zinc-blende GaAs [F-43m], Ti on Ga's site, charge -1, spin 1, about Td symmetry, nucleus: As with 3 Ga at 2.42 to 2.43 Å and 1 Ti at 2.54 Å, 2.54 Å from the atom with the most spin, mean of 4 alike / PBEsol on HSE06 geometries (remark: the isotropic part lacks core polarization; in a test radical the isotropic part was over 25% off the all-electron value) / A_iso(⁷⁵As) -39.3 MHz / axial component T of the As-75 hyperfine tensor (A∥ = a_iso + 2T) -2.40 MHz